Computed values

formula  space group  system  method  result
Nb2O3  P4/mmm  -  DFT (r2SCAN)  volume 14.0 Å³/atom
Mg5RhPd5Pb  Pmmm  (001) slab  RPBE  adsorption energy of H by RPBE -0.28 eV